{"compound": "barium lanthanum ruthenium oxide (Ba2LaRuO6)", "space_group": "#2", "system": "under 16 GPa", "method": "vdW-DF-cx", "remark": "not the ground state", "magnetic moment [Bohr magnetons per atom]": 0.3}
{"compound": "In2Te2BrI", "space_group": "#8", "method": "HSE06+D3", "average volume per atom [Å3/atom]": 39}
{"compound": "intermetallic MgCo2In", "space_group": "#225", "method": "LDA", "DOS near EF (about ±0.2 eV) [states/eV per atom]": 0.911, "average electron speed at the Fermi level [10⁵ m/s]": 2.709, "Voigt–Reuss–Hill shear modulus [GPa]": 81.29, "Young's modulus (Voigt–Reuss–Hill average) [GPa]": 206.4, "elastic stiffness coefficient c11 [GPa]": 216.8, "elastic stiffness coefficient c12 [GPa]": 115.6}
{"compound": "titanium tungsten silicide (TiWSi2)", "space_group": "#31", "method": "PBEsol+DMFT", "calculated bandgap [eV]": 0.0}
{"compound": "delafossite CoPdO2", "space_group": "#166", "system": "under biaxial strain of +0.8% in the (10-10) plane", "method": "r²SCAN+SOC", "average volume per atom [Å3/atom]": 10}
{"compound": "cubic SrTiO3", "space_group": "Pm-3m", "system": "+2.25% shear strain between [110] and [001]", "method": "r2SCAN", "calculated bandgap [eV]": 2.2, "experiment": "unstrained SrTiO3 (perovskite, Pm-3m): band gap = 3.1 eV (indirect)"}
{"compound": "intermetallic LaAuSn", "space_group": "#186", "system": "under biaxial strain of -1% in the (0001) plane", "method": "r2SCAN", "remark": "doubtful: the average over energy may be far from the value at the Fermi level itself, and can even change the other way", "DOS near EF (about ±0.2 eV) [states/eV per atom]": 0.332}
{"compound": "MgSbS2Br", "space_group": "C2/m", "method": "LDA", "formation energy from the elements [eV atom⁻¹]": -1.1}